First-principles data

Bi diffusion via vacancies in RhAl (space group Pm-3m) (on the Al sublattice, in a pair with one Al vacancy) was studied in RPBE on r²SCAN geometries (remark: not checked against measurements; an upper bound; activation energies built on it missed their lab check), where its migration energy for three-dimensional diffusion equals 2.02 eV and its peak energy of the highest impurity–vacancy exchange step, measured from the most strongly bound impurity–vacancy pair equals 1.48 eV. Within optB88-vdW//rev-vdW-DF2, the reaction N2H4* → 2 NH2* on Ru(0001) precovered with 5.9 C2H5 per nm² (1.02 nm² cell) (remark: the same calculation in rev-vdW-DF2 missed its lab check on clean surfaces' barriers) is found to have an ETS − EIS, with the adsorbed reactant as initial state of 0.25 eV, a reverse activation energy relative to the separately adsorbed products of 1.91 eV and a coverage-induced shift of the transition-state energy from its clean-surface value, both relative to the gas phase of 1.15 eV. interstitial H near the interface of Si3N4 on Si(111) (5.4 Å into the amorphous Si3N4 from interface 1, bonded to 1 N at charge +1, bonded to 1 Si at charge -1) was studied in TASK (remark: one site in one model; shallow levels aren't counted; its depth differs with its charge), where its ground-state charge state in the p-type limit (EF at the Si VBM) equals 1 e and its equilibrium charge state at EF = EC in Si equals -1 e. The recoil ejection of WO from the surface of initially bare W(110), then modified (added O: 3.5 per nm²) (kick along the outward normal to the group WO as a whole with ligands that it shared with its neighbours, which has 10 W-W and 2 O-W bonds to the surface and whose W lies 1.15 Å below the highest atom, 0.85 nm² cell at 0 K, one trajectory after a recoil of 11.77 eV, the departing fragment being the kicked atoms with any ligands that hung on them, less any that have broken away) was studied in r²SCAN molecular dynamics, where its E⊥ of the departing fragment at 195.16 fs equals 0.77 eV, its E⊥ of the departing fragment at 267.15 fs equals 0.46 eV and its E⊥ of the departing fragment at 363.15 fs equals 0.28 eV. Within DFT-r2SCAN, Al on Ga's site with added F near the interface of amorphous Al2O3 on amorphous InGaZnO4 (6.3 Å into the amorphous InGaZnO4 from interface 1) (remark: one site in one model; not checked against measurements) is found to have an energy to release F to an interstitial site 6.3 Å into amorphous InGaZnO4, Fermi level at the VBM of amorphous InGaZnO4 of -0.57 eV. Substitutional C on the Al site complexed with substitutional Ge on the Al site in corundum (Al2O3) (C3 geometry, q = 0) was studied in HSE06 at r²SCAN's lattice, where its average C–O bond length over 3 bonds to the defect C equals 1.484 Å. Substitutional Na on the Ga site in cubic GaAs (lowest-energy configuration for each charge state) was studied in DFT-HSE06 (remark: the spin is unsure), where its lowest principal elastic dipole moment at charge 0 (positive sign: defect expands the lattice) equals 5.0 eV, its intermediate principal elastic dipole component, charge 0 (sign convention: positive = expansive) equals 6.3 eV and its P1 in the 0 charge state (elastic dipole principal values ordered P1 ≥ P2 ≥ P3, positive for dilatation of the crystal) equals 8.1 eV. Substitutional Mg on the B site complexed with substitutional Mg on the B site in BN (space group F-43m) (charge 0, spin 1, about C2v symmetry, nucleus: B with 4 N at 1.47 to 1.59 Å, 1.47 Å from the atom with the most spin, mean of 2 alike) was studied in DFT-HSE06 (remark: probably depends on the cell's size), where its integrated spin magnetization in the atom's Voronoi volume equals -0.007 electrons, its l = 0 projected spin population in the atom's PAW sphere equals -0.004 electrons and its integrated p spin density inside the atomic PAW sphere equals -0.013 electrons. Within rev-vdW-DF2, the band of the Si-N stretch of NH2 bonded to Si (mixed with the motion of the slab's own bonds; the higher in wavenumber of 2 such; 3 modes per cell) at the reacting site after the step Ru(dmbd)(CO)3 → Ru(dmbd)(CO)2* + CO (dmbd = 2,3-dimethylbutadiene) on β-Si3N4(0001) with surface densities of 6.0 nm⁻² for NH2 and 6.0 nm⁻² for NH (1.5 nm² supercell) (remark: the product may have lower forms) is found to have a mean bond length ⟨r⟩ of the stretching bonds of 1.723 Å. Within harmonic transition-state theory on RPBE//rev-vdW-DF2, CH2C* → CHC* + H* on the Al-terminated NiAl(100) surface is found to have a log10 of the forward rate constant in s⁻¹ at 200 °C of 3.6, a log10 of the forward rate constant in s⁻¹ at 300 °C of 5.3, a log10 of the forward rate constant in s⁻¹ at 400 °C of 6.4 and a base-10 logarithm of the per-site reverse rate constant in s⁻¹ at 300 °C and unit coverages of 4.5. An F atom (bonded to C; F-C 1.36 Å) of intact adsorbed hexafluorobutadiene on clean (-111) face of ZrO2 in the monoclinic phase (coverage 0.75 × 10¹⁴ cm⁻²) was studied in PBEsol ΔSCF on r²SCAN+rVV10 geometries (remark: its lab check passed, but had no case like this; at best metastable, as a reacted form is lower), where its EB(F 1s) (adsorbate-free surface E_vac = 0, calibrated to one experimental line) equals 691.75 eV. Within r²SCAN on HSE06 geometries, substitutional Al on the Hf site complexed with substitutional Sc on the Hf site in monoclinic HfO2 (space group P21/c) (charge -1, spin 1/2, about C1 symmetry, nucleus: Hf with 7 O at 2.04 to 2.25 Å, 6.7 Å from the atom with the most spin) (remark: this charge is never the stable one) is found to have an integrated spin magnetization in the atom's Voronoi volume of 0.000 electrons. The band of the Mo-O stretch of O bonded to Co and Mo (one mode per cell) at the reacting site after the step MoO2Cl2 → MoO2Cl* + Cl* on pristine Co(0001) slab (0.8 nm² supercell) was studied in DFT-PBEsol (remark: not checked against measurements; the product may have lower forms), where its absolute IR intensity A per cell (E-field perpendicular to the surface) equals 1.3 km/mol. Substitutional Sb on the Ga site in β-Ga2O3 (at the Ga site with 6 O neighbors (average distance 2.00 Å), spin moment 1 μB in the +1 charge state and 0 μB in the 0 charge state) was studied in HISS + one-dimensional multiphonon theory with HSE06 coupling (remark: one charge is never the lowest (negative U); from an extrapolated curve; near or past the s-wave limit, so it only shows fast capture; such values missed their lab check badly, and real capture can be far faster), where its electron capture cross section by direct multiphonon emission at 300 K for the defect in charge state +1 equals 3.1e-12 cm². W on the Ti sublattice at the (131) twin in C54 TiSi2 (1.37 solutes/nm², a < b < c setting) was studied in DFT-PBEsol (remark: not checked against measurements; the solute's site lies off the boundary plane), where its segregation energy from the same sort of site in bulk TiSi2 (negative if bound) at the most stable site equals 0.10 eV. Substitutional Ga on the Ti site complexed with substitutional Ga on the Ti site in rutile (TiO2) (charge -1, spin 1/2, about C2 symmetry, nucleus: O with 2 Ga at 2.04 Å and 1 Ti at 2.16 Å, with the most spin) was studied in DFT-HSE06 (remark: this charge is never the stable one), where its integrated p spin density inside the atomic PAW sphere equals 0.718 electrons.